DFT results

* cubic spinel cadmium indate, -1% (110) biaxial strain: PBEsol (remark: without LO-TO splitting) ω_max(Γ) 590 cm^-1
* CrB-type NbB in Cmcm, +1.6% biaxial strain in the (001) plane, other dimensions held: HSE06 (remark: without LO-TO splitting) ω_max(Γ) 607 cm^-1
* barium triselenide (BaSe₃) in P-42₁m, +1.2% uniaxial strain parallel to [100]: r2SCAN (remark: without LO-TO splitting) ω_max(Γ) 254 cm^-1
* Hf₂TiTaN in P4/mmm: r2SCAN (remark: without LO-TO splitting) ω_max(Γ) 569 cm^-1
* BaSrGe₂O₆ in Fm-3m: PBEsol (remark: without LO-TO splitting) ω_max(Γ) 728 cm^-1
* Cu₃AsSe₄ in P-43m: PET-OMat-S (machine-learned potential) (remark: without LO-TO splitting) ω_max(Γ) 202 cm^-1
* Ni₆Ga₄MgAl in I4/mmm: MACE-MPA-0 (machine-learned potential) (remark: without LO-TO splitting) ω_max(Γ) 328 cm^-1
* CaMgSe₂ in Cmcm: PBEsol (remark: without LO-TO splitting) ω_max(Γ) 308 cm^-1
* Co₅Pd in P-3m1, 5 GPa: CHGNet 0.3.0 (machine-learned potential) (remark: without LO-TO splitting) ω_max(Γ) 229 cm^-1
* SnSbSe in Pmn2₁: PBEsol (remark: without LO-TO splitting) ω_max(Γ) 202 cm^-1
* AgZn₂ in P-3m1, at the lattice parameters of PtZn₂: PET-OMat-S (machine-learned potential) (remark: without LO-TO splitting) ω_max(Γ) 204 cm^-1
* AgSbSe in C2/m: PBEsol (remark: without LO-TO splitting) ω_max(Γ) 195 cm^-1
* PbAgBi in P6₃mc: HISS (remark: without LO-TO splitting) ω_max(Γ) 108 cm^-1
* Al3P2Sb in I-4m2, +1% uniaxial strain along [001]: r2SCAN (remark: without LO-TO splitting) ω_max(Γ) 423 cm^-1
* Sn₆Si₃Ge in R3m, 6 GPa: PBEsol (remark: without LO-TO splitting) ω_max(Γ) 393 cm^-1
* Sr₂AsCl in R-3m, +3% (0001) biaxial strain, out-of-plane dimension fixed: r2SCAN (remark: without LO-TO splitting) ω_max(Γ) 155 cm^-1